formula	space group	system	method	shortest As–O bond length, q = +3 [Å]	As displacement from the ideal lattice site, charge state +3 [Å]	shortest As–O bond length, q = +1 [Å]	As displacement from the ideal lattice site, charge state +1 [Å]
MgZnO2	Pmc21	As on Mg's site, an ordered alloy	r2SCAN	1.71	0.04	1.83	0.05